DFT results

crystal; symmetry; system; functional; shortest Br-Ti distance [Å]; shortest Br-Si distance [Å]; distance of Br from the nearest ideal Si site (a vacated one) [Å]
TiSi; #62; Br(i) diffusion, Br on the Si site with that atom kicked out in the ground state, at the highest saddle point for 3D diffusion, where Br has 6 Ti and 4 Si neighbors and host Si is off-lattice; r2SCAN; 2.44; 2.75; 0.53